cyclo[C(CH2)CHCHCHCH](ads) on HfN(100), Hf/N-terminated
functional: detailed balance with unit sticking on r2SCAN+rVV10//rev-vdW-DF2
remark: the same calculation in rev-vdW-DF2 missed its lab check on binding energies
log10 of the desorption rate constant in s⁻¹ at 200 °C: -23.7
log10 of the desorption rate constant in s⁻¹ at 300 °C: -16.5
log10 of the desorption rate constant in s⁻¹ at 400 °C: -11.5

Al(CH2CHCH2)(N(CH3)2)2 on Al-terminated Ni2Al3(10-11)
functional: detailed balance with unit sticking on rev-vdW-DF2
remark: this method missed its lab check on binding energies
log10 of the desorption rate constant in s⁻¹ at 200 °C: -14.1
log10 of the desorption rate constant in s⁻¹ at 300 °C: -7.8
log10 of the desorption rate constant in s⁻¹ at 400 °C: -3.4

AlH(CH3)2 adsorbed on the Al/Cu-terminated (001) surface of η2-CuAl, indexed with b < c < a
functional: detailed balance with unit sticking on RPBE//rev-vdW-DF2
remark: the same calculation in rev-vdW-DF2 missed its lab check on binding energies
log10 of the desorption rate constant in s⁻¹ at 200 °C: 8.1
log10 of the desorption rate constant in s⁻¹ at 300 °C: 9.8
log10 of the desorption rate constant in s⁻¹ at 400 °C: 10.9

Ru(acac)2(CO)2 adsorbed on Al-terminated RuAl(100), acac: acetylacetonate
functional: detailed balance with unit sticking on optB88-vdW//rev-vdW-DF2
remark: the same calculation in rev-vdW-DF2 missed its lab check on binding energies
log10 of the desorption rate constant in s⁻¹ at 200 °C: -31.3
log10 of the desorption rate constant in s⁻¹ at 300 °C: -22.3
log10 of the desorption rate constant in s⁻¹ at 400 °C: -15.9

CH3CHO adsorbed on Ni(111)
functional: detailed balance with unit sticking on optB88-vdW//rev-vdW-DF2
remark: the same calculation in rev-vdW-DF2 missed its lab check on binding energies
log10 of the desorption rate constant in s⁻¹ at 200 °C: 8.8
log10 of the desorption rate constant in s⁻¹ at 300 °C: 10.3
log10 of the desorption rate constant in s⁻¹ at 400 °C: 11.4

SiF3N(CH3)2/CoSi2(110) with mixed Co/Si termination
functional: detailed balance with unit sticking on rev-vdW-DF2
remark: this method missed its lab check on binding energies
log10 of the desorption rate constant in s⁻¹ at 200 °C: 12.4
log10 of the desorption rate constant in s⁻¹ at 300 °C: 13.3
log10 of the desorption rate constant in s⁻¹ at 400 °C: 13.9

AlH(N(CH3)2)2 adsorbed on Al/Cu-terminated θ-CuAl2(101)
functional: detailed balance with unit sticking on rev-vdW-DF2
remark: this method missed its lab check on binding energies
log10 of the desorption rate constant in s⁻¹ at 200 °C: -4.5
log10 of the desorption rate constant in s⁻¹ at 300 °C: -0.4
log10 of the desorption rate constant in s⁻¹ at 400 °C: 2.5